First-principles data

- step Ti(CH3CH(CH3)O)* → Ti* + CH3CH(CH3)O* on the N/Ti-terminated TiN(100) surface: r2SCAN+rVV10//rev-vdW-DF2 (remark: the same calculation in rev-vdW-DF2 missed its lab check) intrinsic activation energy of the surface step, from the adsorbed reactant 1.58 eV
- InGaZnO4 (amorphous, quench rate = 270 K/ps), O atom (neighbours Ga at 1.84 Å (which has 4 O), Zn at 1.98 Å (4 O), Zn at 2.15 Å (4 O), In at 2.20 Å (5 O)), melt-quench model no. 2, without defects, 1 eV smearing, energy calibration from the experimental ZnO peak position: r2SCAN with a full core hole (remark: such values missed their lab check; a learned potential made the glass) onset energy of the oxygen K-edge NEXAFS spectrum at the 0.25 Mb level 532.23 eV, spectral centroid Ec of the oxygen K-edge absorption in the range 528 to 548 eV 538.78 eV, O K-edge NEXAFS peak position (1st of 3) 534.1 eV, energy of the 2nd of 3 peaks in the O K-edge XANES 538.0 eV, energy of the 3rd of 3 peaks in the O K-edge XAS spectrum 543.3 eV
- the reaction CH2NH* → CH2N* + H* on Al/Sc-terminated Al3Sc(111): r2SCAN+rVV10//rev-vdW-DF2 (remark: the same calculation in rev-vdW-DF2 missed its lab check) intrinsic activation energy of the surface step, from the adsorbed reactant 1.52 eV, saddle-point energy with respect to the gaseous reactant -0.79 eV
- lone Cu adatom on the Ge-alloyed W(110) surface, with Ge in 25% of top-layer sites: PBEsol (remark: the same calculation in r2SCAN+rVV10 missed its lab check on metal adatoms; the added element's arrangement is assumed) Ead, free-atom reference (negative for exothermic adsorption) -3.634 eV
- amorphous In-Ga-Zn oxide (In:Ga:Zn = 1:3:6), In atom (with a share of the trapped electrons; neighbours O at 2.09, 2.18, 2.32, 2.57 and 2.61 Å; nearest metal Zn at 2.78 Å; 1.91 Å from the defect) at an O vacancy (charge 0; the missing O was bonded to 1 In and 2 Zn; nearest metals Zn at 1.6 Å, Zn at 1.7 Å, In at 1.9 Å, Zn at 3.0 Å and Zn at 3.0 Å): LAK on r2SCAN geometries (remark: such values missed their lab check, which had only other elements; a learned potential made the glass) ¹¹⁵In quadrupolar coupling constant C_Q -322 MHz, ηQ 0.41
- isolated neutral B–Os atom pair, pair energy minus the sum of the isolated-atom energies, lowest state found: scalar-relativistic PBE0 (remark: not checked against measurements) V(r = 0.2 Å) 6054.3 eV, V(r = 0.25 Å) 3694.1 eV, V(r = 0.3 Å) 2415.1 eV, V(r = 0.35 Å) 1637.7 eV, V(r = 0.4 Å) 1137.3 eV, V(r = 0.45 Å) 809.0 eV
- epsilon1-Cu3Ge (Pmmn), with the a axis shorter than b: PBEsol + Boltzmann transport (remark: the same calculation in r2SCAN missed its lab check) phonon-limited electrical resistivity along a at 673 K 14.2 μΩ cm, ρb(673 K), phonon-limited 17.2 μΩ cm, phonon-limited electrical resistivity along c at 673 K 21.8 μΩ cm, ρph,avg at 673 K (average over directions) 17.2 μΩ cm
- the reaction HN(CH3)2* → N(CH3)2* + H* on Si-terminated MnP-type RhSi(011) (axes b < a < c): optB88-vdW//rev-vdW-DF2 (remark: not checked against measurements) reaction energy at infinite separation of the adsorbed species 0.11 eV
- amorphous TiO2 with 4.1 OH per 100 Å² of surface, reaction C5H13O2Si* + H2O → C5H14O3Si + H* at a full inhibitor layer of trimethoxy(propyl)silane (bound by Si(nPr)(OMe)3 + H* → SiC5H13O2* + CH4O; 2.0 per nm²), 1.46 nm² supercell, gas pressure 10 Pa: transition-state theory on ωB97M-V//r2SCAN+rVV10 (remark: r2SCAN+rVV10 missed its lab check on layers' densities and losses; one patch of a glass that a learned potential made; the loss may only thin the layer; the reference surface relaxed to a lower form) log10(r_net / s⁻¹) per site at 150 °C, competing reactions neglected -12.3, log10(r_net / s⁻¹) per site at 250 °C, competing reactions neglected -10.0, log10(r_net / s⁻¹) per site at 350 °C, competing reactions neglected -8.5, log10(r_net / s⁻¹) per site at 450 °C, competing reactions neglected -7.3
- bimolecular gas-phase insertion step SiH2 + SiCl(CH3)3 → CH3SiH2SiCl(CH3)CH3: PBE0-D3(BJ)//ωB97X-D3(BJ) (remark: the same calculation in ωB97M-V missed its lab check on activation energies) Δ‡H at 298 K (singlet PES, referenced to separated reactants) 5.1 kJ/mol
- defect complex of W_In and H near the interface of amorphous HfO2 on amorphous In3GaZn2O8, z = 6.6 Å into amorphous In3GaZn2O8, with z = 0 at interface 1: HSE06 (remark: one site in one model) net magnetic moment (spin only) in charge state +3 1 Bohr magnetons, maximum on-site spin moment from Hirshfeld partitioning, on W, charge state +3 0.77 Bohr magnetons
- α-cristobalite SiO2(101) surface with 4.9 single silanol groups per nm², band of the O-H stretch of OH bonded to Si (2 modes per cell) at the reacting site before the step O-H* + SiMe2(NMe2)2 → O-SiMe2(NMe2)* + HNMe2, computational cell 1.6 nm² in area: PBEsol (remark: such values missed their lab check in r2SCAN+rVV10) harmonic freq. (intensity-weighted avg.) 3588 cm⁻¹
- AlBr⁻ + F dissociation channel of isolated AlFBr⁻: ωB97M-V//ωB97X-D3(BJ) (remark: not checked against measurements) dissociation energy at 0 K 6.71 eV
- corundum (alumina), C substitutional on O next to a N substitutional on O, charge -1, C1 symmetry, atom: the defect's C, with 1 N and 4 Al as neighbours: r2SCAN Einstein wavenumber ν̃_E in the stiffest direction with the remaining atoms held fixed 913 cm⁻¹, middle principal Einstein frequency of the atom with the rest of the lattice held fixed 761 cm⁻¹, lowest vibrational wavenumber from the single-atom partial Hessian (all other atoms frozen) 482 cm⁻¹
- one Na atom on free-standing monolayer 1H-MoS2 with two neighbouring S vacancies in the upper face: rev-vdW-DF2 on r2SCAN+rVV10 geometries (remark: not checked against measurements) out-of-plane diffusion barrier across the sheet from the top side, from the landing site 6.56 eV, activation energy for passing through the sheet from below, starting from the landing site 6.36 eV
- hydroxylated m-ZrO2(-111) surface (4.5 bridging OH/nm²), full inhibitor layer of butylphosphonic acid (bound by BuPO3H2 + OH* → PC4H10O3* + H2O), 1.33 nm² supercell, coverage of 4.5 molecules/nm²: r2SCAN+rVV10 diameter of the largest gap after removing the most weakly bound molecule 1.2 Å
- 180°-twisted SnS2 bilayer with AbC AcB stacking, sites labeled bottom to top, uppercase for anions, external vertical field D/ε0, upward taken as positive, frozen geometry, potential in the vacuum above minus that below, external linear potential removed: LDA (remark: not checked against measurements) electrostatic potential step Δφ at 2 V/nm 1980.4 mV
- zincblende GeSi, P substitutional on Ge, ordered structure, +1 charge state: r2SCAN P off-site displacement Δr 0.00 Å
- gaseous Ru(PhEt)(C4H6), name: (butadiene)(ethylbenzene)ruthenium: ωB97X-D3(BJ) length of the shortest bond between central Ru and ligand C 2.114 Å, longest Ru–C distance from the central atom to a ligand 2.228 Å, C4H6-Ru-PhEt angle 174 degrees
- dissociation of AlHI2 into AlHI and I in the gas phase: ωB97M-V//ωB97X-D3(BJ) (remark: not checked against measurements) dissociation energy at 0 K 3.46 eV
- decomposition of the RuO adsorbate to Ru and O adatoms on ruthenium (10-11): optB88-vdW//rev-vdW-DF2 (remark: this method puts whole depositions too far uphill) reaction energy at infinite separation of the adsorbed species -0.29 eV
- reaction of adsorbed Al(CH3CH(CH2)CH3)2 with adsorbed RhCl3 to give adsorbed Al(CH3CH(CH2)CH3)2Cl and RhCl2 on the Al/Rh-terminated (110) surface of RhAl: harmonic transition-state theory on RPBE//rev-vdW-DF2 lg(kf/s⁻¹) at 200 °C, site-normalised, unit coverages 9.2, lg(kf/s⁻¹) at 300 °C, site-normalised, unit coverages 9.9, lg(kf/s⁻¹) at 400 °C, site-normalised, unit coverages 10.4
- Cu2O(100) with 5.6 bridging OH per nm² (a model of copper's native oxide), acetic acid adsorbed, 1.43 nm² cell: r2SCAN+rVV10 d(H_ads–O_surf), shortest 1.68 Å, d(O_ads–H_surf), shortest 1.84 Å, maximum adsorption-induced O–H bond stretching in the molecule 3 %, net molecular charge in the adsorbed state (Bader partitioning) -0.03 e
- gas-phase reaction Zr(NMe2)2(OiPr)2 → Zr(NMe2)2(OiPr) + OiPr: ωB97M-V//PBE0-D3(BJ) (remark: not checked against measurements) bond dissociation enthalpy, ΔH_298 487.1 kJ/mol, Gibbs free energy change of the reaction at 298 K and 1 bar 432 kJ/mol, Gibbs free energy change of the reaction at 500 K and 1 bar 391 kJ/mol, Gibbs free energy change of the reaction at 700 K and 1 bar 351 kJ/mol